cubic double perovskite AlO₆Sr₂Ta by r²SCAN => crystallographic density Dx 6.74 g/cm^3, energy above the convex hull of competing phases -55 meV/atom, atomisation energy per atom 6.59 eV/atom
Na3BeAlSi2O8 (space group P21212) by r²SCAN => crystallographic density Dx 2.69 g/cm^3, energy above the convex hull of competing phases -11 meV/atom, atomisation energy per atom 5.67 eV/atom; vs measured: density = 2.4 g/cm³ (orthorhombic, single crystal, measured density)
Pd4Se (space group P-421c) by r²SCAN => crystallographic density Dx 10.60 g/cm^3, energy above the convex hull of competing phases -8 meV/atom, atomisation energy per atom 3.96 eV/atom, electronic DOS g(EF) 0.45 per eV per atom; vs measured: density = 10.74 g/cm³ (pycnometry)
C14 Laves phase Fe₂Ti (space group P6₃/mmc, no. 194) by r²SCAN => crystallographic density Dx 6.64 g/cm^3, energy above the convex hull of competing phases 7 meV/atom, atomisation energy per atom 4.88 eV/atom, electronic DOS g(EF) 0.51 per eV per atom
Co₉Ga₄Nd (space group I4/mcm, no. 140) by r²SCAN => crystallographic density Dx 8.46 g/cm^3, energy above the convex hull of competing phases 56 meV/atom, electronic DOS g(EF) 0.84 per eV per atom
Ba2CaOsO6 (space group Fm-3m) by r²SCAN => crystallographic density Dx 6.82 g/cm^3, energy above the convex hull of competing phases -63 meV/atom, atomisation energy per atom 5.67 eV/atom, electronic DOS g(EF) 0.52 per eV per atom
Y6BiSe4 (space group Cmcm) by r²SCAN => crystallographic density Dx 6.19 g/cm^3, energy above the convex hull of competing phases 3 meV/atom, atomisation energy per atom 5.05 eV/atom, electronic DOS g(EF) 0.56 per eV per atom
C₂O₆SrZn (space group R3̄, no. 148) by r²SCAN => crystallographic density Dx 3.92 g/cm^3, energy above the convex hull of competing phases 23 meV/atom, atomisation energy per atom 5.52 eV/atom
CaGeLa₂O₆ (space group R3̄, no. 148) by r2SCAN+rVV10 => crystallographic density Dx 6.23 g/cm^3, energy above the convex hull of competing phases 34 meV/atom, atomisation energy per atom 6.36 eV/atom
wolframite NiO₄W by r2SCAN+U => crystallographic density Dx 7.91 g/cm^3, energy above the convex hull of competing phases -62 meV/atom
chalcopyrite AsGa₂Sb by r²SCAN => crystallographic density Dx 5.44 g/cm^3, energy above the convex hull of competing phases 17 meV/atom, atomisation energy per atom 3.10 eV/atom
Fe₃Zn₂ (space group R3̄m, no. 166) by r²SCAN => crystallographic density Dx 7.19 g/cm^3, energy above the convex hull of competing phases 189 meV/atom, atomisation energy per atom 3.22 eV/atom, electronic DOS g(EF) 0.65 per eV per atom